Simulation summary

According to PET-OMat-S (machine-learned potential), a neutral Co vacancy (VCo) in Ti-Fe-Co-Ga compound TiFeCoGa [F-43m, #216] (32-atom cell, chemical potentials of the pure elements) has a defect formation enthalpy ΔH_f of 1.66 eV.

According to DFT (PBEsol), the (100) surface of Co4Pd3 [Immm] (3.9 Å film) has a magnetization M of 1.24 Bohr magnetons per atom.